Calculated properties

CaTaO2N (Pmc2_1, No. 26)
functional: HSE
formation energy: -2.5 eV per atom

LaNi2Si2 (I4/mmm, No. 139)
functional: r²SCAN
formation energy: -0.8 eV per atom

LaRhZn (Pnma, No. 62)
functional: r2SCAN+rVV10
formation energy: -0.7 eV per atom

Ti3Ni5 (P4/mmm)
functional: r²SCAN
formation energy: -0.4 eV per atom

TiGeSb (P4/nmm)
functional: r2SCAN+rVV10
formation energy: -0.5 eV per atom

CdSb2O6 (P4_2/mnm, No. 136)
functional: HSE
formation energy: -1.3 eV per atom

NaAu2Zn3 (P6/mmm)
functional: r²SCAN
formation energy: -0.3 eV per atom

BaNb5O8 (P4/m, No. 83)
functional: r²SCAN
formation energy: -2.7 eV per atom

TiIn (P4/mmm, No. 123)
functional: r²SCAN
formation energy: -0.3 eV per atom

ordered ZnHf0.125Ti0.875N2 (P1, No. 1)
functional: r2SCANh
formation energy: -1.1 eV per atom

CaMg8Be7Te16 (I-4, No. 82)
functional: HSEsol
formation energy: -0.8 eV per atom

LaScSb (I4/mmm, No. 139)
functional: GGA-PBEsol
formation energy: -0.9 eV per atom